Computed values

rev-vdW-DF2 run on silicon carbide in P3m1, No. 156 finished: cell parameter a = 2.796 angstrom, cell length c = 9.814 angstrom, ρ_calc = 3.007 g cm⁻³, mean nearest-neighbour distance = 1.794 angstrom, minimum first-shell distance around Si = 1.768 angstrom, first-shell Si bond distance (max.) = 1.980 angstrom; vs expt.: SiC (6H, P63mc): density = 3.22 g/cm³ (ceramic, commercial pressure-densified, proprietary additives)
DFT-PBEsol run on ordered SrZr0.5Hf0.5O3 in Fm-3m, No. 225 finished: formation energy from the elements = -3.36 eV per atom